Computed values

formula; symmetry; method; remark; Pugh's ratio B/G; compressional wave velocity [km/s]; transverse elastic wave velocity v_t [km/s]; average sound velocity [km/s]; characteristic Debye temperature Θ [K]; theoretical minimum κ_L [W m⁻¹ K⁻¹]
Sc2HfZrN4; #10; r²SCAN; metallic, and in good metals electrons carry most of the heat; 1.34; 8.02; 4.91; 5.42; 713; 1.9
ZrNiRhAu; #47; r²SCAN; metallic, and in good metals electrons carry most of the heat; 2.20; 5.09; 2.71; 3.02; 363; 0.95
RbCu2TaSe4; Ama2; r²SCAN+rVV10; -; 2.16; 2.74; 1.46; 1.64; 164; 0.36
Hf2CoCu; #123; r²SCAN; metallic, and in good metals electrons carry most of the heat; 2.24; 4.31; 2.28; 2.55; 299; 0.77
Sc2Mg8Ag; #123; r²SCAN; metallic, and in good metals electrons carry most of the heat; 1.78; 5.58; 3.16; 3.52; 370; 0.83
Ni3P; #62; r²SCAN; metallic, and in good metals electrons carry most of the heat; 3.14; 6.23; 2.94; 3.31; 445; 1.4
Li3AsO4; Pmn21; r²SCAN; -; 1.74; 6.27; 3.58; 3.97; 543; 1.6
Cu4NiS4; #121; r²SCAN; metallic, and in good metals electrons carry most of the heat; 2.80; 5.04; 2.48; 2.78; 327; 0.87